Calculated properties

Calculations on Co1 Te8 Ti4 [C2/m] with r2SCAN+rVV10 yield a ρλ along the worst axis of 72.2 ×10⁻¹⁶ Ω m² and a current spin polarisation P of -2 %.